First-principles data

initially bare amorphous HfO2, then modified (O replaced by 2 Cl: 2.5 per nm²), recoil ejection of HfCl from the surface, kick along the outward normal to the group HfCl as a whole with ligands that it shared with its neighbours, which has 3 Hf-O, 3 Hf-Cl and 1 Cl-Hf bonds to the surface and whose Hf lies 3.63 Å below the highest atom, 1.19 nm² cell at 0 K by r2SCAN molecular dynamics (remark: not checked against measurements; a learned potential made the glass) => outward kinetic energy left to the HfCl4 once it has escaped (estimated after a recoil of 20.44 eV) 2.41 eV, outward kinetic energy left to the HfCl4 once it has escaped (estimated after a recoil of 27.38 eV) 9.23 eV